CuPtO2 (Pmmm) | r2SCAN+U | nearest neighbours (Cu–O): 1.97 Å | nearest neighbours (Pt–O): 2.03 Å